First-principles data

- Ba-Au compound BaAu₄ in No. 63: r2SCAN meta-GGA net moment 0.00 μB per atom
- CaCd2N in P4/nmm: DFT (PBE) net moment 0.00 μB per atom
- Au-Ga-Al compound AuGaAl in No. 216: r2SCAN meta-GGA net moment 0.00 μB per atom
- AcMgGeH in No. 187: HSE06 hybrid DFT net moment 0.00 μB per atom
- TiFe3 in Pm-3m: r2SCAN meta-GGA net moment 1.46 μB per atom
- CsAu2F7 in Cc: r2SCAN meta-GGA net moment 0.00 μB per atom
- YZnIn6P8 in F-43m: r2SCAN meta-GGA net moment 0.00 μB per atom
- Ba6CdSn3Nb2O18 in P-3m1: r2SCAN meta-GGA net moment 0.00 μB per atom
- sodium tetrabromogallate in No. 88: r2SCAN+rVV10 net moment 0.00 μB per atom
- LaRe2Ga2C in P4/mmm: r2SCAN meta-GGA net moment 0.00 μB per atom
- Re₃B₂C in No. 156: r2SCAN meta-GGA net moment 0.00 μB per atom
- lithium iridium aluminum silicide (Li₅Ir₂AlSi₂) in No. 166: DFT (PBE) net moment 0.00 μB per atom